Computed values

Within VASP (HSE06 single points, Freysoldt), threefold-coordinated oxygen vacancy adjacent to Ta and Al in HfO2 at Δμ(O) = −3 eV (remark: Fermi level 2 eV below the conduction edge) is found to have a formation energy of 3.92 eV.